Relaxed structures from a DFT study of La on Si's site near the interface of SiO2 on Si3N4

They can include metastable forms and reference structures, such as a clean host or a free molecule. Learned potentials proposed many of the starting structures, and made any amorphous part.

A periodic cell (H11LaN81O75Si96, charge -1), relaxed in r2SCAN:
264
Lattice="11.3 0 0 0 11.3 0 0.0291 0.0511 25.4063" pbc="T T T"
Si 1.056 8.043 0.057
O 8.446 8.974 0.072
O 6.307 10.203 0.126
O 9.051 5.902 0.34
Si 6.905 8.692 0.267
Si 3.211 9.815 0.306
O 10.539 10.658 0.331
N 1.854 6.653 0.368
N 10.713 7.94 0.448
Si 9.647 2.249 0.671
O 4.943 5.979 0.666
N 4.224 8.478 0.793
O 11.119 2.894 0.893
N 1.67 9.404 0.903
Si 1.156 1.923 0.999
Si 6.067 4.87 1.001
Si 3.393 3.886 1.085
N 3.783 11.227 1.078
N 8.334 3.126 1.249
Si 5.512 10.978 1.264
Si 10.03 6.646 1.389
O 2.536 2.546 1.514
N 6.257 1.116 1.568
N 5.025 3.578 1.591
N 6.629 8.032 1.847
N 9.247 0.889 1.853
Si 1.573 6.189 1.905
Si 10.615 11.154 1.91
N 11.237 5.552 1.973
Si 7.762 1.653 2.053
N 0.677 0.894 2.259
N 2.729 4.973 2.257
N 7.08 5.333 2.362
Si 5.036 8.499 2.361
Si 5.476 2.264 2.626
Si 1.314 9.248 2.596
Si 8.031 3.956 2.731
N 5.217 10.138 2.799
Si 7.388 6.954 2.925
N 9.148 7.112 2.889
N 10.975 9.798 2.88
Si 3.762 11.092 2.864
H 10.278 9.064 2.955
N 1.487 7.597 3.089
N 7.036 2.642 3.354
Si 11.006 4.64 3.404
H 3.575 7.032 3.466
N 2.406 10.237 3.519
N 4.289 1.35 3.583
N 0.909 3.459 3.716
N 9.496 3.886 3.678
N 4.409 7.557 3.678
Si 0.72 1.739 3.827
Si 2.427 4.278 3.769
H 9.711 1.808 4.024
N 10.478 1.342 4.48
Si 9.661 6.718 4.518
N 11.169 6.007 4.63
N 6.829 7.383 4.575
N 2.434 5.697 4.687
Si 1.345 6.939 4.698
N 1.963 1.181 4.926
N 3.454 3.56 4.96
Si 3.535 1.902 5.077
N 8.446 5.549 5.117
Si 5.242 7.236 5.137
Si 1.906 10.754 5.095
H 7.38 2.49 5.174
Si 9.04 4.004 5.398
N 0.34 10.428 5.671
Si 10.293 0.327 5.775
N 9.268 7.779 5.842
N 8.053 2.708 5.922
Si 3.307 5.008 5.92
Si 7.788 6.841 5.911
N 4.864 5.694 6.015
N 1.861 7.705 6.208
N 3.073 10.158 6.244
H 10.904 4.919 6.294
N 8.93 10.69 6.267
H 5.56 10.693 6.397
N 10.208 4.242 6.593
N 5.07 8.294 6.554
N 4.186 1.553 6.669
Si 3.357 8.534 6.789
Si 9.297 9.085 6.88
Si 4.29 11.148 6.951
N 10.738 0.854 7.322
N 2.282 5.173 7.351
Si 5.792 5.283 7.415
N 7.009 6.561 7.397
Si 0.366 10.644 7.372
Si 7.474 2.495 7.518
N 6.07 3.554 7.636
Si 1.835 6.798 7.724
N 7.703 9.17 7.746
Si 7.993 10.902 7.741
Si 6.333 8.144 7.842
N 6.808 0.874 7.911
N 10.765 9.292 7.948
Si 4.683 2.559 8.071
N 1.637 0.21 8.153
Si 10.264 3.789 8.199
N 0.599 3.157 8.267
N 3.171 7.693 8.323
Si 0.54 1.496 8.41
N 8.93 2.719 8.487
Si 1.969 4.068 8.611
N 4.229 10.854 8.687
N 4.907 5.545 8.844
N 3.275 3.091 8.879
N 0.593 6.957 8.938
Si 5.675 0.38 9.228
N 8.885 11.177 9.19
Si 0.245 8.609 9.293
Si 4.302 7.018 9.435
Si 2.61 10.966 9.43
N 5.623 8.15 9.464
Si 9.41 1.478 9.584
N 10.231 4.854 9.551
H 5.289 4.986 9.599
N 5.112 1.869 9.704
N 1.704 9.548 9.871
N 11.095 1.283 9.98
H 9.349 4.895 10.041
N 1.714 4.83 10.154
Si 0.25 5.736 10.183
N 6.472 10.657 10.303
Si 3.579 2.297 10.409
N 2.428 0.99 10.675
Si 8.06 11.187 10.676
Si 5.872 9.143 10.839
N 10.905 8.689 10.889
N 8.446 1.588 10.988
N 3.869 6.493 11.035
H 8.797 7.05 11.03
Si 2.929 5.019 11.344
Si 0.66 0.867 11.376
Si 1.176 9.214 11.463
N 3.672 3.473 11.714
N 11.164 6.245 11.825
Si 9.975 7.539 11.759
O 7.046 8.74 11.93
N 4.472 9.176 11.917
N 8.71 10.758 12.236
Si 3.765 7.638 12.316
N 0.953 10.677 12.282
N 2.034 8.008 12.4
Si 9.087 1.172 12.497
N 10.788 1.594 12.616
O 2.229 5.404 12.776
O 5.605 4.732 12.949
Si 1.148 6.604 12.924
Si 7.445 9.934 13.005
N 6.095 11.059 13.044
Si 4.524 3.526 13.26
N 9.614 8.15 13.321
Si 4.615 10.244 13.321
H 10.182 8.969 13.521
O 3.267 11.127 13.537
O 5.413 2.235 13.6
O 8.048 1.635 13.688
N 4.652 7.051 13.762
Si 1.704 10.74 13.806
Si 6.001 5.956 13.931
O 7.455 6.737 13.91
Si 6.515 1.14 13.968
Si 0.114 1.872 14.158
O 1.196 3.063 14.218
O 0.831 6.864 14.508
Si 8.418 7.928 14.529
O 0.919 0.549 14.644
O 3.604 3.716 14.633
O 1.52 9.413 14.681
N 7.579 9.433 14.657
N 4.852 9.545 14.908
O 10.266 2.158 15.239
O 6.172 5.156 15.346
Si 4.513 7.918 15.254
Si 2.254 3.264 15.445
O 6.4 0.525 15.483
Si 1.522 8.004 15.454
Si 6.294 10.183 15.643
O 3.043 7.621 15.841
O 9.128 7.732 15.967
O 2.417 1.849 16.285
O 5.626 7.399 16.345
O 1.547 4.353 16.474
Si 6.315 5.965 16.738
Si 10.252 1.961 16.84
O 10.501 5.749 16.852
O 0.791 8.213 16.871
O 8.754 1.548 17.198
Si 9.303 6.762 17.25
O 0.085 0.91 17.294
O 7.816 6.085 17.341
O 6.173 9.946 17.252
Si 1.692 0.853 17.41
Si 0.231 4.641 17.424
O 1.971 10.525 17.512
O 10.629 3.324 17.587
O 5.444 5.148 17.789
Si 1.204 9.198 18.108
O 4.636 2.785 18.395
Si 7.957 1.802 18.577
O 7.234 3.257 18.559
Si 5.848 10.75 18.633
O 6.825 0.701 18.707
O 9.676 7.47 18.669
O 4.383 0.133 18.758
O 2.259 1.522 18.779
Si 5.761 3.9 18.755
O 11.098 9.654 18.766
O 0.635 5.08 18.919
Si 3.831 1.605 19.165
O 2.072 8.28 19.167
Si 9.976 8.8 19.58
O 9.004 1.567 19.759
O 8.556 9.532 19.772
O 6.041 9.811 19.939
O 5.68 4.551 20.222
O 3.858 6.549 20.322
Si 0.77 4.846 20.508
Si 2.499 7.436 20.501
O 3.976 2.034 20.722
O 1.949 3.755 20.716
Si 7.381 9.828 20.874
O 1.365 6.325 21.018
O 10.618 8.649 21.077
Si 4.875 5.58 21.173
Si 8.945 1.002 21.289
O 10.775 4.365 21.351
O 10.125 11.202 21.441
O 7.615 11.33 21.483
Si 3.174 3.143 21.58
O 2.765 8.49 21.697
O 5.908 6.457 22.008
O 7.311 8.676 22.005
O 3.982 4.503 22.055
Si 10.798 9.925 22.124
O 8.99 2.358 22.153
O 1.066 10.301 22.359
O 11.289 1.919 22.557
Si 10.308 3.338 22.647
O 2.64 2.381 22.875
Si 6.901 7.373 22.921
Si 2.153 9.266 22.979
O 8.197 6.452 23.267
O 10.088 9.497 23.507
Si 1.175 2.334 23.559
O 0.499 3.827 23.719
O 9.346 4.202 23.722
La 2.073 5.656 23.684
O 3.835 7.031 23.783
O 1.219 8.219 23.817
O 3.164 9.941 24.052
Si 8.393 5.296 24.419
N 6.254 7.809 24.434
H 9.54 1.764 24.724
O 1.341 1.424 24.887
O 3.16 4.194 24.963
O 6.936 4.789 24.985
Si 4.718 7.293 25.062
Si 9.974 9.341 25.114

A periodic cell (H11LaN81O75Si96, charge -1), relaxed in r2SCAN:
264
Lattice="11.3 0 0 0 11.3 0 0.0291 0.0511 25.4063" pbc="T T T"
Si 1.072 8.036 0.073
O 6.317 10.207 0.124
O 8.471 9.011 0.157
O 9.062 5.93 0.337
Si 6.929 8.701 0.283
Si 3.227 9.823 0.305
O 10.592 10.665 0.29
N 1.861 6.645 0.389
N 10.729 7.943 0.469
Si 9.619 2.195 0.572
O 11.145 2.775 0.564
Si 1.203 1.858 0.839
O 5.018 6.047 0.753
N 4.248 8.502 0.813
N 1.692 9.4 0.909
Si 6.085 4.88 1.048
Si 3.439 3.92 1.093
N 3.801 11.237 1.077
N 8.398 3.131 1.262
Si 5.533 10.991 1.264
O 2.525 2.584 1.36
Si 10.046 6.654 1.408
N 6.285 1.129 1.568
N 5.051 3.595 1.651
N 9.266 0.87 1.806
Si 1.586 6.183 1.921
N 6.652 8.05 1.87
Si 10.648 11.164 1.876
N 11.244 5.533 1.973
Si 7.798 1.654 2.054
N 0.702 0.929 2.182
N 2.748 4.972 2.277
N 7.127 5.334 2.383
Si 5.06 8.519 2.379
Si 5.512 2.267 2.645
Si 1.334 9.248 2.597
Si 8.075 3.952 2.74
N 5.24 10.161 2.807
Si 7.409 6.964 2.941
N 9.17 7.12 2.904
N 11.001 9.82 2.862
Si 3.779 11.104 2.863
H 10.292 9.103 2.974
N 1.491 7.598 3.1
N 7.081 2.635 3.359
Si 11.027 4.643 3.421
H 3.586 7.058 3.473
N 2.422 10.245 3.513
N 4.301 1.367 3.581
N 0.931 3.457 3.698
N 9.525 3.884 3.702
N 4.421 7.579 3.693
Si 0.748 1.737 3.774
Si 2.444 4.285 3.786
H 9.75 1.848 4.03
N 10.507 1.315 4.428
Si 9.678 6.72 4.532
N 11.186 6.006 4.639
N 6.843 7.388 4.588
N 2.446 5.703 4.702
Si 1.358 6.945 4.711
N 1.977 1.183 4.899
N 3.463 3.566 4.979
Si 3.544 1.908 5.079
N 8.461 5.554 5.129
Si 5.254 7.245 5.149
Si 1.92 10.759 5.089
H 7.41 2.487 5.176
Si 9.056 4.011 5.414
N 0.353 10.431 5.662
Si 10.31 0.334 5.755
N 9.284 7.783 5.85
N 8.074 2.709 5.931
Si 3.318 5.016 5.937
Si 7.803 6.846 5.922
N 4.875 5.702 6.024
N 1.868 7.714 6.217
N 3.082 10.163 6.242
H 10.923 4.922 6.309
N 8.943 10.7 6.262
H 5.567 10.7 6.399
N 10.223 4.248 6.605
N 5.08 8.302 6.563
N 4.189 1.557 6.672
Si 3.366 8.541 6.797
Si 9.308 9.096 6.879
Si 4.297 11.152 6.954
N 10.752 0.869 7.302
N 2.289 5.182 7.362
Si 5.804 5.29 7.424
N 7.021 6.567 7.406
Si 0.374 10.654 7.364
Si 7.482 2.5 7.524
N 6.078 3.558 7.638
Si 1.842 6.806 7.734
N 7.712 9.18 7.742
Si 8.003 10.913 7.737
Si 6.344 8.151 7.849
N 6.814 0.881 7.912
N 10.773 9.305 7.945
Si 4.688 2.566 8.075
N 1.642 0.217 8.151
Si 10.272 3.797 8.212
N 0.606 3.164 8.277
N 3.18 7.7 8.331
Si 0.543 1.503 8.407
N 8.937 2.727 8.493
Si 1.974 4.076 8.621
N 4.233 10.859 8.689
N 3.282 3.101 8.884
N 4.918 5.549 8.85
N 0.595 6.967 8.941
Si 5.68 0.385 9.23
N 8.891 11.185 9.189
Si 0.247 8.62 9.294
Si 4.31 7.022 9.441
Si 2.612 10.973 9.431
N 5.633 8.154 9.468
Si 9.413 1.486 9.589
N 10.232 4.866 9.558
H 5.295 4.989 9.607
N 5.115 1.874 9.707
N 1.704 9.556 9.872
N 11.098 1.287 9.976
H 9.357 4.887 10.061
N 1.715 4.84 10.16
Si 0.251 5.748 10.188
N 6.478 10.661 10.302
Si 3.581 2.302 10.416
N 2.429 0.995 10.675
Si 8.065 11.192 10.677
Si 5.875 9.149 10.841
N 10.902 8.697 10.889
N 8.447 1.595 10.989
N 3.871 6.497 11.038
H 8.794 7.059 11.03
Si 0.659 0.874 11.377
Si 2.929 5.024 11.35
Si 1.175 9.221 11.464
N 3.662 3.474 11.724
N 11.163 6.256 11.829
Si 9.971 7.549 11.761
O 7.047 8.75 11.934
N 4.471 9.18 11.912
N 8.708 10.768 12.242
Si 3.763 7.644 12.317
N 0.948 10.684 12.281
N 2.033 8.017 12.401
Si 9.083 1.183 12.502
N 10.787 1.607 12.614
O 2.227 5.413 12.78
Si 1.146 6.613 12.928
O 5.585 4.734 12.955
Si 7.44 9.946 13.009
N 6.088 11.069 13.041
Si 4.504 3.531 13.278
N 9.603 8.157 13.324
Si 4.61 10.248 13.315
H 10.176 8.97 13.532
O 3.263 11.131 13.528
O 5.395 2.24 13.614
O 8.035 1.647 13.684
N 4.641 7.054 13.764
Si 1.701 10.747 13.805
Si 5.99 5.959 13.934
O 7.442 6.743 13.906
Si 6.504 1.149 13.97
Si 0.11 1.882 14.161
O 1.171 3.089 14.25
O 0.824 6.875 14.51
Si 8.402 7.935 14.527
O 0.926 0.565 14.636
O 3.581 3.722 14.65
O 1.509 9.424 14.683
N 7.564 9.441 14.659
N 4.839 9.545 14.898
O 10.247 2.133 15.233
O 6.165 5.155 15.344
Si 4.502 7.92 15.256
O 6.39 0.529 15.483
Si 2.235 3.27 15.478
Si 1.511 8.014 15.459
Si 6.271 10.189 15.642
O 3.031 7.629 15.845
O 9.105 7.745 15.968
O 2.405 1.848 16.297
O 5.607 7.39 16.349
O 1.521 4.347 16.523
Si 6.296 5.954 16.743
Si 10.237 1.938 16.833
O 10.465 5.742 16.811
O 0.778 8.218 16.875
O 8.738 1.507 17.177
Si 9.281 6.758 17.237
O 6.107 9.948 17.244
O 0.084 0.911 17.302
O 7.798 6.085 17.342
Si 1.694 0.857 17.44
Si 0.173 4.638 17.432
O 1.964 10.521 17.535
O 10.577 3.314 17.577
O 5.442 5.117 17.787
Si 1.196 9.193 18.121
O 4.65 2.746 18.35
Si 7.933 1.757 18.549
O 7.236 3.219 18.574
Si 5.789 10.739 18.636
O 6.81 0.656 18.707
O 9.663 7.462 18.659
O 4.352 0.145 18.828
O 2.253 1.527 18.798
Si 5.749 3.865 18.76
O 11.083 9.653 18.77
O 0.458 5.119 18.943
Si 3.82 1.644 19.225
O 2.036 8.251 19.183
Si 9.954 8.795 19.561
O 8.997 1.462 19.72
O 8.533 9.526 19.755
O 5.997 9.75 19.906
O 5.693 4.536 20.216
O 3.83 6.515 20.336
O 1.849 3.673 20.544
Si 0.729 4.81 20.502
Si 2.473 7.393 20.509
O 4.014 2.199 20.716
Si 7.325 9.744 20.838
O 1.33 6.28 21.032
O 10.561 8.678 21.077
Si 8.86 0.926 21.243
Si 4.798 5.467 21.186
O 10.743 4.347 21.441
O 7.574 11.239 21.477
O 10.135 11.294 21.582
Si 2.875 2.99 21.657
O 2.717 8.454 21.71
O 7.253 8.577 21.949
O 8.804 2.349 22.036
O 3.848 4.427 21.999
O 2.227 1.415 22.096
O 5.824 6.351 22.068
Si 10.754 9.915 22.154
O 1.014 10.272 22.404
Si 10 3.337 22.545
Si 6.838 7.304 22.909
Si 2.137 9.257 22.99
O 11.054 2.239 23.08
O 1.97 3.436 23.107
O 8.159 6.394 23.241
Si 1.325 1.949 23.318
O 10.029 9.448 23.515
La 2.176 5.681 23.685
O 9.387 4.224 23.766
O 3.867 7.086 23.825
O 1.213 8.212 23.84
O 3.161 9.935 24.052
Si 8.37 5.319 24.452
N 6.294 7.8 24.451
H 9.268 1.699 24.682
O 1.519 1.259 24.771
O 3.409 4.371 24.997
O 6.942 4.771 25.02
Si 4.754 7.311 25.108
Si 9.988 9.337 25.129

A periodic cell (H11LaN81O75Si96, charge -1), relaxed in HSE06:
264
Lattice="11.3 0 0 0 11.3 0 0.0291 0.0511 25.4063" pbc="T T T"
Si 1.057 8.04 0.074
O 8.445 8.971 0.081
O 6.311 10.203 0.136
O 9.065 5.901 0.337
Si 6.905 8.691 0.275
Si 3.217 9.808 0.315
O 10.533 10.656 0.345
N 1.849 6.649 0.385
N 10.715 7.943 0.469
Si 9.652 2.249 0.688
O 4.953 5.972 0.67
N 4.235 8.478 0.802
O 11.119 2.9 0.907
N 1.676 9.4 0.914
Si 1.157 1.936 1.011
Si 6.075 4.862 1.007
Si 3.397 3.891 1.097
N 3.788 11.22 1.086
N 8.335 3.123 1.264
Si 5.515 10.972 1.274
Si 10.032 6.643 1.397
O 2.536 2.554 1.531
N 6.262 1.109 1.581
N 5.029 3.575 1.598
N 9.253 0.895 1.864
Si 1.571 6.192 1.923
N 6.631 8.029 1.854
Si 10.619 11.159 1.919
N 11.237 5.555 1.99
Si 7.765 1.653 2.063
N 0.68 0.897 2.264
N 2.73 4.974 2.267
N 7.085 5.33 2.367
Si 5.043 8.499 2.37
Si 5.48 2.26 2.63
Si 1.316 9.251 2.604
Si 8.031 3.954 2.742
N 5.218 10.138 2.807
Si 7.389 6.949 2.929
N 9.147 7.109 2.891
N 10.98 9.803 2.888
Si 3.764 11.092 2.87
H 10.284 9.069 2.956
N 1.487 7.6 3.101
N 7.038 2.639 3.361
Si 11.005 4.645 3.419
H 3.569 7.043 3.47
N 2.407 10.239 3.527
N 4.293 1.349 3.588
N 0.904 3.458 3.723
N 9.495 3.889 3.691
N 4.408 7.559 3.682
Si 0.722 1.738 3.831
Si 2.421 4.273 3.773
H 9.721 1.839 4.049
N 10.481 1.342 4.482
Si 9.656 6.716 4.518
N 11.166 6.01 4.64
N 6.824 7.381 4.573
N 2.428 5.693 4.688
Si 1.345 6.938 4.704
N 1.967 1.182 4.925
N 3.447 3.56 4.964
Si 3.536 1.902 5.077
N 8.44 5.555 5.115
Si 5.24 7.232 5.138
Si 1.906 10.758 5.101
H 7.386 2.495 5.172
Si 9.037 4.013 5.407
N 0.338 10.438 5.677
Si 10.293 0.33 5.779
N 9.26 7.783 5.836
N 8.05 2.716 5.925
Si 3.305 5.009 5.92
Si 7.783 6.849 5.907
N 4.861 5.693 6.011
N 1.869 7.7 6.21
H 10.881 4.946 6.304
N 3.067 10.158 6.252
N 8.931 10.692 6.267
H 5.554 10.684 6.415
N 5.067 8.292 6.55
N 10.195 4.261 6.605
N 4.187 1.552 6.667
Si 3.357 8.534 6.79
Si 9.294 9.088 6.875
Si 4.282 11.149 6.958
N 10.726 0.853 7.333
N 2.287 5.173 7.351
Si 5.789 5.286 7.41
N 7.003 6.564 7.389
Si 0.356 10.645 7.378
Si 7.472 2.499 7.52
N 6.068 3.556 7.636
Si 1.844 6.796 7.726
N 7.696 9.172 7.729
Si 7.986 10.902 7.734
Si 6.328 8.145 7.832
N 6.803 0.877 7.908
N 10.76 9.288 7.944
N 1.632 0.213 8.145
Si 4.685 2.557 8.068
Si 10.263 3.792 8.204
N 0.597 3.16 8.265
N 3.175 7.695 8.324
Si 0.538 1.499 8.411
N 8.929 2.721 8.486
Si 1.969 4.069 8.607
N 4.22 10.859 8.691
N 4.91 5.546 8.839
N 3.275 3.091 8.872
N 0.6 6.957 8.932
Si 5.67 0.381 9.222
N 8.879 11.169 9.181
Si 0.247 8.606 9.285
Si 4.308 7.019 9.428
Si 2.601 10.974 9.423
N 5.627 8.151 9.455
Si 9.413 1.466 9.563
N 10.235 4.86 9.552
H 5.295 4.989 9.592
N 5.104 1.869 9.697
N 1.699 9.552 9.858
N 11.093 1.278 9.973
N 1.72 4.834 10.147
H 9.363 4.884 10.059
Si 0.257 5.74 10.177
N 6.469 10.659 10.295
Si 3.571 2.297 10.399
N 2.416 0.995 10.665
Si 8.056 11.188 10.667
Si 5.882 9.141 10.829
N 10.913 8.68 10.883
N 8.453 1.582 10.97
N 3.879 6.487 11.027
H 8.81 7.035 11.02
Si 2.937 5.019 11.334
Si 0.66 0.861 11.365
Si 1.182 9.209 11.451
N 3.668 3.469 11.706
N 11.178 6.246 11.82
Si 9.983 7.531 11.752
O 7.066 8.742 11.908
N 4.491 9.159 11.911
N 8.714 10.762 12.223
Si 3.775 7.628 12.308
N 0.958 10.673 12.266
N 2.048 8.011 12.388
Si 9.09 1.173 12.48
N 10.795 1.586 12.604
O 2.241 5.412 12.765
Si 1.162 6.61 12.914
O 5.592 4.719 12.958
Si 7.458 9.928 12.992
N 6.105 11.047 13.03
Si 4.513 3.511 13.255
N 9.607 8.145 13.308
Si 4.633 10.224 13.309
H 10.177 8.957 13.517
O 3.282 11.1 13.51
O 5.404 2.22 13.585
O 8.041 1.645 13.655
N 4.655 7.044 13.757
Si 1.72 10.734 13.782
Si 6.518 1.135 13.945
Si 5.998 5.946 13.931
O 7.448 6.728 13.901
Si 0.112 1.857 14.152
O 1.146 3.085 14.257
O 0.845 6.876 14.495
Si 8.414 7.917 14.516
O 0.965 0.563 14.614
O 3.582 3.686 14.619
N 7.585 9.425 14.643
O 1.517 9.419 14.668
N 4.867 9.537 14.895
O 10.242 2.068 15.224
Si 4.523 7.914 15.245
O 6.173 5.151 15.345
Si 1.532 8.014 15.444
O 6.415 0.521 15.458
Si 2.237 3.266 15.455
Si 6.305 10.183 15.626
O 3.051 7.632 15.827
O 9.121 7.717 15.952
O 2.399 1.858 16.301
O 5.626 7.389 16.34
O 1.565 4.373 16.485
Si 6.317 5.958 16.735
Si 10.251 1.94 16.828
O 10.508 5.763 16.863
O 0.811 8.223 16.865
O 8.76 1.547 17.22
Si 9.298 6.764 17.246
O 6.176 9.958 17.235
O 0.088 0.907 17.309
O 7.817 6.081 17.335
Si 1.693 0.853 17.426
Si 0.234 4.644 17.416
O 10.635 3.326 17.519
O 1.971 10.527 17.531
O 5.458 5.134 17.787
Si 1.21 9.194 18.114
O 4.646 2.782 18.414
Si 7.964 1.797 18.596
O 7.241 3.249 18.584
Si 5.858 10.748 18.626
O 6.836 0.694 18.71
O 9.657 7.478 18.663
O 4.396 0.134 18.763
O 2.273 1.515 18.789
Si 5.77 3.896 18.766
O 11.102 9.636 18.77
O 0.616 5.048 18.924
Si 3.841 1.6 19.176
O 2.071 8.274 19.174
Si 9.972 8.797 19.584
O 9.003 1.557 19.781
O 8.558 9.532 19.782
O 6.049 9.805 19.927
O 5.683 4.559 20.224
O 3.858 6.55 20.327
Si 0.765 4.831 20.511
Si 2.495 7.427 20.505
O 3.974 2.03 20.733
O 1.944 3.742 20.716
Si 7.377 9.822 20.877
O 1.367 6.308 21.012
O 10.608 8.647 21.082
Si 4.872 5.58 21.174
Si 8.941 0.994 21.309
O 10.77 4.352 21.351
O 10.12 11.196 21.472
O 7.612 11.32 21.493
Si 3.168 3.14 21.582
O 2.752 8.471 21.709
O 3.974 4.503 22.048
O 5.899 6.452 22.018
O 7.297 8.667 22.002
Si 10.794 9.912 22.138
O 8.988 2.351 22.166
O 1.062 10.278 22.367
O 11.279 1.922 22.585
Si 10.306 3.337 22.652
O 2.634 2.387 22.878
Si 6.895 7.367 22.925
Si 2.149 9.251 22.992
O 8.186 6.442 23.27
O 10.096 9.482 23.524
Si 1.173 2.35 23.569
O 0.503 3.844 23.707
O 9.346 4.202 23.723
La 2.086 5.66 23.71
O 3.836 7.034 23.805
O 1.22 8.207 23.835
O 3.158 9.932 24.063
Si 8.397 5.294 24.424
N 6.258 7.808 24.44
H 9.544 1.77 24.739
O 1.344 1.449 24.899
O 3.157 4.194 24.978
O 6.947 4.782 24.996
Si 4.727 7.291 25.075
Si 9.974 9.338 25.129
